DFT results

TeSO$_{4}$ (Cc) by G₀W₀@r2SCAN (with r2SCAN's spin-orbit coupling added) => calculated spin-orbit-corrected G0W0 minimum direct gap 5.35 eV, calculated G₀W₀+SOC gap difference E$_{g}$(direct) − E$_{g}$(fundamental) 0.34 eV
AlV$_{3}$O$_{9}$ (C2/c) by r2SCAN+U => average volume per atom 14.6 Å³ per atom
Ho$_{5}$PdSb$_{2}$ (Pnma) by r2SCAN+rVV10 => bulk modulus B$_{0}$ 71 GPa
NdCu4Si2 (Cmmm, No. 65) by DFT (r2SCAN) => root-mean-square Fermi speed ⟨v_F²⟩^(1/2) 8.58 10⁵ m/s, a-axis plasma energy ħω_p 5.77 eV, b-axis plasma frequency 6.62 eV, Drude plasma frequency for E ∥ c 5.53 eV